YSe5 (Cmcm, orthorhombic) | rev-vdW-DF2 | volume 27 Å³/atom